AuBa₂ (I4₁/amd), zinc-on-gold substitution (Zn_Au), 1 out of 8 by SG4 -> electronic DOS in a window of about ±0.4 eV centered on the Fermi energy 0.963 states/eV per atom
MoTa₇ (R3̄m), neutral tantalum-on-molybdenum antisite defect (Ta_Mo), 32 atoms/cell by GAM -> electronic DOS in a window of about ±0.4 eV centered on the Fermi energy 1.148 states/eV per atom